Calculated properties

tetragonal TiNbCN in P4/mmm was studied in GGA-PBE, where its calculated band gap equals 0.00 eV.
Within GGA-PBE, the C_{i}^{×} defect in cubic Mn in Fm-3m (supercell size: 27 atoms) (remark: doubtful) is found to have a largest shift of a host atom of 0.128 Å.